formula, symmetry, theory, remark, result, expt.
ZrHfCN, Pmm2, HSE06, -, volume per atom 12.2 Å³/atom, -
hcp Ca, P63/mmc, PBEsol, -, elastic constant C33 41.99 GPa; elastic constant C44 8.03 GPa; highest Gamma-point phonon wavenumber of the calculated cell 160.6 cm⁻¹; ν_VRH 0.277; polycrystalline longitudinal elastic wave velocity vl 4.339 km s⁻¹; isotropic aggregate VS 2.409 km s⁻¹, "Ca (fcc, Fm-3m): Poisson's ratio = 0.31 (polycrystal); Ca (α (Cu type, fcc), Fm-3m): longitudinal speed of sound = 4180 m/s, transverse speed of sound = 2210 m/s"
VPd3Au2, Cmmm, optB86b-vdW, not the ground state; doubtful: it includes the strain energy of another functional's geometry, E_form -0.17 eV per atom, -
K4BrCl3, Imm2, PET-OMAD-S+D3(BJ) (machine-learned potential), -, highest Gamma-point phonon wavenumber of the calculated cell 173.8 cm⁻¹; alloy formation enthalpy from the P63/mmc parent compounds KCl and KBr 3.313 meV per atom, -
Zr2NaN3, P-3m1, r2SCAN+D3(BJ)-ATM, -, computed band-gap energy 2.22 eV, -
ordered Ba0.5Sr0.5ZrO3, P-6m2, PBEsol, -, mean high-frequency relative permittivity 4.580; long-wavelength index of refraction (isotropic average) 2.140; birefringence (ne − no) -0.004, -
Ga2Al4P3Bi3, P-4m2, r2SCAN+D4, -, E_form -0.18 eV per atom, -
ordered Cs0.25Rb0.75PbI3, Pm, AM05, doubtful: it includes the strain energy of another functional's geometry, E_form -1.07 eV per atom, -
ordered LaAgSi0.5Sn0.5, P3m1, PET-OMat-S (machine-learned potential), -, bulk modulus 64 GPa, -
MnWV4, I-4m2, WC, doubtful: it includes the strain energy of another functional's geometry, alloy formation enthalpy from the Fd-3m parent compounds WV2 and MnV2 41.86 meV per atom, -
Y3Au2Ga, P4/mmm, LDA, -, electronic density of states near the Fermi level (within about 0.2 eV) 0.604 states/eV per atom, -
Ba2CrNbS5O, I4mm, PBEsol, not the ground state, electronic density of states near the Fermi level (within about 0.4 eV) 0.308 states/eV per atom; spin polarisation of the electronic states near the Fermi level 34.03 %; highest Gamma-point phonon wavenumber of the calculated cell 608.0 cm⁻¹; highest spin magnetic moment among all atomic sites 2.358 μ_B, -